Formula & Space group & Case & expt. & Method & Remark & Calculated energy band gap [eV] \\
\hline
ZnHgSn2O6 & R3 & on the lattice of ZnHgPb2O6 & - & r2SCAN meta-GGA & - & 0.41 \\
trigonal Si$_2$TiS$_3$Se$_3$ & P3m1, No. 156 & - & - & DFT-LDA & - & 0.00 \\
monoclinic AlSc$_2$Y$_3$N$_6$ & C2/m, No. 12 & - & - & r2SCAN meta-GGA & - & 0.69 \\
monoclinic AlGa$_3$PSb$_3$ & Cm, No. 8 & - & - & HSE06 hybrid DFT & - & 0.68 \\
orthorhombic Cd$_2$Hg$_2$MgS$_5$ & Imm2, No. 44 & - & - & GW (G0W0 from PBEsol) & - & 1.19 \\
hexagonal InZr$_4$C$_2$S & P-6m2, No. 187 & - & - & DFT (PBEsol) & - & 0.00 \\
InScGaAl2N5 & Cm & - & - & PBEsol0 & - & 3.98 \\
orthorhombic SnPb$_4$S$_3$Se$_2$ & Imm2, No. 44 & - & - & HSE06 hybrid DFT & - & 0.54 \\
PtPdSe4 & P21/c & +4.5% biaxial strain in the (001) plane, other dimensions held & - & M06-2X & - & 3.17 \\
hexagonal Al$_3$Cu$_2$NiZr$_3$ & P-62m, No. 189 & - & - & DFT (PBEsol) & - & 0.00 \\
cubic InCuNi$_2$ & Fm-3m, No. 225 & - & - & SCAN & - & 0.00 \\
rhombohedral CuCNSe & R3m, No. 160 & - & - & HSEsol & - & 3.04 \\
triclinic Sc$_2$Ag$_2$CdMgTe$_6$ & P1, No. 1 & - & - & DFT-LDA & - & 1.23 \\
InAlN2 & P-4m2 & - & Al0.5In0.5N (alloy, wurtzite, P63mc): optical gap = 2.56 eV (film, sputtered on sapphire, degenerate n-type 10^20-10^21 cm-3, Burstein-Moss shifted) & DFT-LDA & - & 1.21 \\
K2LiYI6 & R3 & - & - & evGW0@PBEsol & - & 5.72 \\
GaAsO4 & I41/amd & - & - & r2SCAN+D3(BJ) & - & 2.59 \\
YPd6Al & P4/mmm & - & - & r2SCAN-L & - & 0.00 \\
orthorhombic Zn$_2$Be$_2$STe$_3$ & Pmm2, No. 25 & - & - & GLLB-SC & - & 2.63 \\
trigonal IrBaSiO$_6$ & P312, No. 149 & +2% [11-20] uniaxial strain & - & HSE03 & doubtful & 0.70 \\
YFI2 & P63/mmc & +1.5% biaxial strain in the (11-20) plane & - & r2SCAN+D3(BJ) & - & 2.98 \\
Y6Sb3Te2Se & C2/m & - & - & TM & - & 0.00 \\
monoclinic ZrHfGe$_2$O$_8$ & Cm, No. 8 & at the lattice parameters of HfTiGe$_2$O$_8$ & - & HSE06 hybrid DFT & - & 5.94 \\
rhombohedral GdKTe$_2$ & R-3m, No. 166 & +1.6% [0001] uniaxial strain & - & r2SCAN0 & - & 2.48 \\
orthorhombic PdBaGe$_3$ & Fmm2, No. 42 & - & - & HISS & - & 0.00 \\